Simulation summary

monoclinic AuPd₂NiSi₄ in Pm, No. 6 / DFT-PBEsol / formation enthalpy -0.4 eV atom⁻¹
Sn2PbSi5 in P-42m / SevenNet-0 (machine-learned potential) / formation enthalpy 0.3 eV atom⁻¹
monoclinic AuCuIn₂O₄ in C2/m, No. 12 / DFT-PBEsol / formation enthalpy -1.1 eV atom⁻¹
trigonal MnCoPd in P3m1, No. 156 / DFT-PBE / formation enthalpy 0.1 eV atom⁻¹
Sn₃S₄Se₂, ultrathin sheet / DFT-PBEsol / formation enthalpy -0.4 eV atom⁻¹
orthorhombic CdZnH₄ in Cmmm, No. 65 / SevenNet-l3i5 (machine-learned potential) / formation enthalpy 0.3 eV atom⁻¹
L12 Pt3Zn in Pm-3m / DFT-r2SCAN / formation enthalpy -0.4 eV atom⁻¹
Re3Rh5 in Pmm2 / DFT-PBEsol / formation enthalpy -0.1 eV atom⁻¹
Ge2Ga2O5 in P-3m1 / DFT (LDA) / formation enthalpy -1.5 eV atom⁻¹
tetragonal RhCoPtAl₃ in P4mm, No. 99 / DFT-PBE / formation enthalpy -0.9 eV atom⁻¹
monoclinic MgZn₃O₄ in Cm, No. 8 / DFT-PBE (remark: doubtful: it includes the strain energy of another functional's geometry) / formation enthalpy -1.7 eV atom⁻¹
6H-ZnS, started as P63mc (form 2) / PBE+D3 / formation enthalpy -0.9 eV atom⁻¹; vs experiment: ZnS (zinc blende, F-43m): formation enthalpy = -203 kJ/mol (298 K)
Ca5Cr2BiO10 in I4/mmm / PBE+U / formation enthalpy -2.7 eV atom⁻¹
monoclinic HfTa₄C₅ in C2/m, No. 12 / PET-MAD-S 1.6 (machine-learned potential) / formation enthalpy -0.8 eV atom⁻¹
tetragonal HfZr₃S₈ in P-4m2, No. 115 / DFT-PBEsol (remark: doubtful: it includes the strain energy of another functional's geometry) / formation enthalpy -1.5 eV atom⁻¹
TiSn₂S₆, ultrathin sheet / SevenNet-0 (machine-learned potential) / formation enthalpy -0.7 eV atom⁻¹
rhombohedral Y₃Au₄ in R-3, No. 148 / DFT-PBEsol / formation enthalpy -0.9 eV atom⁻¹
monoclinic Ga₅InN₆ in Cm, No. 8 / DFT-PBE (remark: doubtful: it includes the strain energy of another functional's geometry) / formation enthalpy -0.3 eV atom⁻¹
WMoS4, sheet / DFT-PBE (remark: doubtful: it includes the strain energy of another functional's geometry) / formation enthalpy -0.7 eV atom⁻¹
HfZr2TiO8 in C222 / DFT-PBEsol / formation enthalpy -3.4 eV atom⁻¹
monoclinic YSc₄InN₆ in Cm, No. 8 / PET-OMat-S (machine-learned potential) / formation enthalpy -1.5 eV atom⁻¹
orthorhombic YTlGe in Cmcm, No. 63 / MACE-MPA-0 (machine-learned potential) / formation enthalpy -0.4 eV atom⁻¹
Pb3HfTi2O9 in Pmm2 / revTPSS (remark: doubtful: it includes the strain energy of another functional's geometry) / formation enthalpy -2.4 eV atom⁻¹
orthorhombic ZrGe₂O₆ in C222, No. 21 / MACE-MPA-0 (machine-learned potential) / formation enthalpy -2.2 eV atom⁻¹